Simulation summary

Within PBEsol, Al₃Sc (Pm3̄m) (ordered fcc (L1_2), tensile axis ∥ [111], σij = 0 except for the axial component) is found to have a true stress σ at a tensile strain of 15% of 15.3 GPa, a true stress σ at a tensile strain of 17.5% of 15.8 GPa, a true stress σ at a tensile strain of 20% of 16.0 GPa, a true stress σ at a tensile strain of 22.5% of 16.1 GPa, a true stress σ at a tensile strain of 25% of 16.1 GPa and a true stress σ at a tensile strain of 27.5% of 16.2 GPa. CoSi₂ (Fm3̄m) (C1 (fluorite) structure, pulled along [100] with a hydrostatic tensile preload held at 2 GPa, other stresses relaxed, stress and strain net of the preload) was studied in RPBE (remark: past the first instability in r2SCAN), where its true stress σ at a tensile strain of 60% equals 32.6 GPa, its true stress σ at a tensile strain of 62.5% equals 32.4 GPa and its true stress σ at a tensile strain of 65% equals 32.0 GPa. Within RPBE, Al₂O₃ (R3̄c) (corundum phase, under uniaxial tensile stress in the [101̄0] direction) is found to have a true stress σ at a tensile strain of 11.2% of 21.8 GPa and a true stress σ at a tensile strain of 12.5% of 20.6 GPa. Si₂W (I4/mmm) (C11b-type, stress-relaxed [100] tensile test, constant hydrostatic P = 4 GPa, stress and strain referenced to the unstretched crystal at P) was studied in RPBE (remark: past the first instability in r2SCAN), where its true stress σ at a tensile strain of 14.3% equals 35.6 GPa, its true stress σ at a tensile strain of 15% equals 35.4 GPa, its true stress σ at a tensile strain of 15.6% equals 35.0 GPa, its true stress σ at a tensile strain of 16.2% equals 34.0 GPa and its true stress σ at a tensile strain of 17.5% equals 31.4 GPa. Within RPBE, an ordered alloy with Pb on 1 of 16 Ge sites in Ge (Fd-3m) (neutral Ge15Pb cell of symmetry F-43m, in tension along [111], other stresses relaxed) is found to have a true stress σ at a tensile strain of 1% of 0.87 GPa, a true stress σ at a tensile strain of 2.5% of 2.30 GPa, a true stress σ at a tensile strain of 5% of 4.50 GPa, a true stress σ at a tensile strain of 7.5% of 6.42 GPa, a true stress σ at a tensile strain of 10% of 7.81 GPa and a true stress σ at a tensile strain of 12.5% of 8.69 GPa. Within r²SCAN, Mo (Im-3m) (in tension along [221], other stresses relaxed) is found to have a true stress σ at a tensile strain of 15% of 26.4 GPa, a true stress σ at a tensile strain of 17.5% of 29.4 GPa and a true stress σ at a tensile strain of 20% of 31.7 GPa. BaO₃Ti (P4mm) (tetragonal perovskite structure, in tension along [100], other stresses relaxed) was studied in r²SCAN (remark: in r2SCAN the structure is unstable, or nearly so, even before it's strained), where its true stress σ at a tensile strain of 30% equals 21.2 GPa and its true stress σ at a tensile strain of 32.5% equals 20.8 GPa. Within RPBE, Ta (Im3̄m) (under uniaxial strain perpendicular to (111), in-plane lattice parameters fixed) (remark: past the first instability in r2SCAN) is found to have a true stress σ at a tensile strain of 45% of 32.9 GPa, a true stress σ at a tensile strain of 48% of 32.7 GPa, a true stress σ at a tensile strain of 51% of 32.4 GPa and a true stress σ at a tensile strain of 54% of 32.0 GPa. InAs (F-43m) (in tension along [100], other stresses relaxed) was studied in r²SCAN, where its true stress σ at a tensile strain of 1% equals 0.52 GPa, its true stress σ at a tensile strain of 2.5% equals 1.34 GPa, its true stress σ at a tensile strain of 5% equals 2.80 GPa, its true stress σ at a tensile strain of 7.5% equals 4.33 GPa, its true stress σ at a tensile strain of 10% equals 5.93 GPa and its true stress σ at a tensile strain of 12.5% equals 7.55 GPa. Within r²SCAN, NiSi (Pnma) (MnP-type structure, axes b < a < c, in uniaxial strain normal to (100), lateral lattice held) (remark: not well converged with the k-mesh, so an early peak may not be real) is found to have a true stress σ at a tensile strain of 1.2% of 3.58 GPa, a true stress σ at a tensile strain of 3% of 8.20 GPa, a true stress σ at a tensile strain of 6% of 14.4 GPa, a true stress σ at a tensile strain of 9% of 19.9 GPa, a true stress σ at a tensile strain of 12% of 23.9 GPa and a true stress σ at a tensile strain of 15% of 26.5 GPa. TaN (P-6m2) (WC-type structure, under a constant hydrostatic pressure of 8 GPa, in tension along [0001], other stresses relaxed, stress and strain counted from the hydrostatic state) was studied in r²SCAN, where its true stress σ at a tensile strain of 1% equals 8.34 GPa, its true stress σ at a tensile strain of 2.5% equals 20.2 GPa, its true stress σ at a tensile strain of 5% equals 38.3 GPa, its true stress σ at a tensile strain of 7.5% equals 54.5 GPa, its true stress σ at a tensile strain of 10% equals 69.1 GPa and its true stress σ at a tensile strain of 12.5% equals 82.1 GPa. Within PBEsol, TiN (Fm-3m) (in tension along [111], other stresses relaxed) is found to have a true stress σ at a tensile strain of 15% of 58.9 GPa.